DFT results

Q: What does r2SCAN give for Mo3W4 [I4/mmm]?
A: The formation energy is 0.00 eV/atom.

Q: What does r2SCAN+rVV10 give for BaPuBr6 [R-3]?
A: The formation energy is -1.90 eV/atom.

Q: What does r2SCAN give for NaYVO4F [C2/m]?
A: The formation energy is -3.17 eV/atom.

Q: What does r2SCAN give for SnY2 [P-62m]?
A: The formation energy is -0.74 eV/atom.

Task: estimate the r2SCAN+U+rVV10 result for SnCo2TlCl8 [R-3].
Answer: formation energy -1.01 eV/atom

Q: What does r2SCAN give for TaLaBa2O6 [Fm-3m]?
A: The formation energy is -3.35 eV/atom.

Q: What does r2SCAN give for Rh4NiCo3 [I4/mmm]?
A: The formation energy is 0.01 eV/atom.

Q: What does r2SCAN+rVV10 give for In4Cu2Ba14N7 [P2/m]?
A: The formation energy is -0.58 eV/atom.

Q: What does r2SCAN give for CuTi4Hf [P4/mmm]?
A: The formation energy is 0.01 eV/atom.

Task: estimate the r2SCAN result for NaLi2N2H3 [Pm].
Answer: formation energy -0.48 eV/atom

Q: What does r2SCAN+rVV10 give for RbGeP [Cm]?
A: The formation energy is -0.30 eV/atom.

Q: What does r2SCAN+rVV10 give for tin(IV) sulfide (SnS2) [R-3m]?
A: The formation energy is -0.50 eV/atom.
Experimentally, SnS2 (hexagonal, P-3m1) has a formation enthalpy of -153.6 kJ/mol (298.15 K).